Calculated properties

Task: estimate the PBEsol ΔSCF on r2SCAN+rVV10 geometries result for an O atom (bonded to C and Si) of intact adsorbed Si(OEt)4 on clean Ru(0001) (adsorbed at a surface density of 0.99 × 10¹⁴ per cm²) (remark: not checked against measurements; the hole is probably overscreened in this small cell; a charge-transfer final state, so the main line may lie higher).
Answer: core-level O 1s binding-energy shift (relative to O bonded to C and Si in gaseous Si(OEt)4, after adding the adsorbate-free surface's work function) 1.11 eV

Task: estimate the PBEsol ΔSCF on r2SCAN geometries result for the vacancy–H complex (V_{Sr}–H_{i}) in tetragonal TiSrO3 in I4/mcm (charge -1, atom: O with 1 H at 0.97 Å, 2 Ti at 2.11 Å and 2 Sr at 2.78 to 2.80 Å, 1.0 Å from the defect) (remark: such values missed their lab check).
Answer: core-level O 1s binding-energy shift (relative to the same site in the perfect crystal) 1.90 eV and core-level O 1s binding-energy shift (relative to the mean over O's sites in the perfect crystal) 1.89 eV

Q: What does r2SCAN ΔSCF give for an O atom (neighbours Ga at 1.81 Å (which has 4 O), In at 2.11 Å (5 O), In at 2.24 Å (6 O)) in amorphous oxide with a metal composition of In:Ga:Zn = 1:3:2 (undefected host, quenched structure no. 4) (remark: not checked against measurements; a learned potential made the glass)?
A: The core-level O 1s binding-energy shift (relative to its element's mean in the defect-free film) is -0.67 eV.

Task: estimate the r2SCAN ΔSCF result for an Y-on-Zr substitution in m-ZrO2 (charge -1, atom: O with 2 Zr at 2.00 to 2.10 Å and 1 Y at 2.18 Å, 2.2 Å from the defect) (remark: such values missed their lab check).
Answer: core-level O 1s binding-energy shift (relative to the same site in the perfect crystal) -0.47 eV, core-level O 1s binding-energy shift (relative to the mean over O's sites in the perfect crystal) -0.69 eV, initial-state part of the O 1s shift (relative to the same site in the perfect crystal) -0.54 eV and final-state (screening) part of the O 1s shift (relative to the same site in the perfect crystal) 0.07 eV

Task: estimate the r2SCAN ΔSCF on r2SCAN+rVV10 geometries result for an O atom (in C4H12HfO4; bonded to C and Hf, and to Si of the surface) of reacted Hf(OMe)4 (inserted into a surface Ge-Si bond) on Si0.5Ge0.5(100)-(2×1):H with one H per dimer atom (adsorbed at a surface density of 0.82 × 10¹⁴ per cm²) (remark: not checked against measurements; one random arrangement of the alloy; other products may be lower).
Answer: core-level O 1s binding-energy shift (relative to O bonded to C and Hf in gaseous Hf(OMe)4) 0.79 eV, initial-state part of the O 1s shift (relative to O bonded to C and Hf in gaseous Hf(OMe)4) 2.44 eV and final-state (screening) part of the O 1s shift (relative to O bonded to C and Hf in gaseous Hf(OMe)4) -1.65 eV

Task: estimate the r2SCAN ΔSCF result for an O atom (neighbours Ga at 1.87 Å (which has 5 O), In at 2.18 Å (5 O), In at 2.25 Å (6 O), In at 2.30 Å (5 O)) in amorphous oxide with a metal composition of In:Ga:Zn = 3:1:1 (undefected host, quenched structure no. 3) (remark: not checked against measurements; a learned potential made the glass).
Answer: core-level O 1s binding-energy shift (relative to its element's mean in the defect-free film) 0.37 eV

Q: What does PBEsol ΔSCF on r2SCAN geometries give for a Rh-on-Hf substitution in monoclinic HfO2 in P21/c (charge -1, atom: O with 3 Hf at 2.14 to 2.26 Å and 1 Rh at 2.23 Å, 2.2 Å from the defect) (remark: such values missed their lab check)?
A: The core-level O 1s binding-energy shift (relative to the same site in the perfect crystal) is -0.58 eV and the core-level O 1s binding-energy shift (relative to the mean over O's sites in the perfect crystal) is -0.34 eV.

Q: What does PBEsol ΔSCF on r2SCAN geometries give for the N–N complex (N_{O}–N_{O}) in monoclinic Ga2O3 (charge 0, on the O site with 3 Ga at 1.84 to 1.94 Å, atom: O with 4 Ga at 1.87 to 2.10 Å, 2.7 Å from the defect) (remark: such values missed their lab check)?
A: The core-level O 1s binding-energy shift (relative to the same site in the perfect crystal) is -0.13 eV and the core-level O 1s binding-energy shift (relative to the mean over O's sites in the perfect crystal) is -0.02 eV.

Q: What does HSE06 ΔSCF on r2SCAN geometries give for an O atom (neighbours Zn at 1.94 Å (which has 4 O), Zn at 1.97 Å (4 O), Zn at 2.07 Å (4 O), In at 2.14 Å (6 O)) in a-InZnO (In:Zn = 1:2) (undefected host, quenched structure no. 2) (remark: not checked against measurements; a learned potential made the glass)?
A: The core-level O 1s binding-energy shift (relative to its element's mean in the defect-free film) is 0.44 eV.

Task: estimate the PBEsol ΔSCF on HSE06 geometries result for an O atom (bonded to 2 Ga at 1.87 to 1.96 Å and 1 In at 2.24 Å; 2.7 Å from the defect's centre; 2.5 Å into the amorphous InGa3Zn2O8 from the interface) at an O vacancy (charge 0; 2.5 Å into the amorphous InGa3Zn2O8 from the interface) in a stack of a-HfO2/a-InGa3Zn2O8 stack (remark: atoms' shifts narrowly missed their lab check; one small model of the interface).
Answer: core-level O 1s binding-energy shift (relative to the mean line inside the amorphous InGa3Zn2O8 without the defect) -0.35 eV, initial-state part of the O 1s shift (relative to the mean line inside the amorphous InGa3Zn2O8 without the defect) -0.19 eV and final-state (screening) part of the O 1s shift (relative to the mean line inside the amorphous InGa3Zn2O8 without the defect) -0.16 eV

Task: estimate the PBEsol ΔSCF on HSE06 geometries result for an O atom (bonded to 1 Si at 1.66 Å and 1 P at 1.66 Å with an angle of 148°; bonded to the added P; 0.1 Å into the Si from the Si/SiO2 interface at the channel's upper face) at a Si dangling bond (backed by two Si and one O) with P in place of the Si (charge 0; 0.5 Å into the Si from the Si/SiO2 interface at the channel's upper face) in a stack of (001) silicon with HfO2 over an interlayer of SiO2 (remark: atoms' shifts narrowly missed their lab check; one small model of the interface; includes this model's interface dipole).
Answer: core-level O 1s binding-energy shift (relative to the mean line inside the amorphous SiO2 on the channel's upper face without the defect) -0.87 eV, initial-state part of the O 1s shift (relative to the mean line inside the amorphous SiO2 on the channel's upper face without the defect) 0.40 eV and final-state (screening) part of the O 1s shift (relative to the mean line inside the amorphous SiO2 on the channel's upper face without the defect) -1.27 eV

Q: What does r2SCAN ΔSCF on HSE06 geometries give for an O atom (bonded to 2 Si at 1.61 to 1.63 Å with an angle of 147°; 2.6 Å into the amorphous SiO2 from the Si/SiO2 interface at the channel's lower face) in a stack of (001) silicon with ZrO2 over an interlayer of SiO2 (remark: atoms' shifts narrowly missed their lab check; one small model of the interface)?
A: The core-level O 1s binding-energy shift (relative to the mean line inside the amorphous SiO2 on the channel's upper face) is -0.02 eV.